bond-switch-generated a-SiO2 of normal density, one Ar atom, solute at rest in its lowest-energy site in one amorphous cell, centred 3.2 Å from the nearest atom of the solute-free host, minimum solute–host separation r(Ar–O) = 3.22 Å; r²SCAN+rVV10 (remark: the glass is a bond-switching model); highest harmonic frequency from the guest-only partial Hessian: 80 cm-1; 2nd highest harmonic frequency of the guest (host atoms fixed): 40 cm-1